Computed values

interstitial O near the interfaces of HfO₂ on an interfacial SiO₂ layer on Si(110) (depth 1.1 Å in a-SiO₂ from interface 1, top Si(110) face/SiO₂, binds to 2 Si in charge state 0 and to 2 Si in charge state -2) was studied in hybrid DFT (HSE06) (remark: one site in one model; its rebonding leaves an atom further out short of a bond), where its net spin moment (charge state -1) equals 1 μB, its length of the O atom's shortest bond, to Si (charge state -1) equals 1.630 Å, its intrinsic atomic orbital (IAO) charge of the O atom (charge state -1) equals -0.92 e and its largest Hirshfeld spin of one atom, on Si (charge state -1) equals 0.47 μB.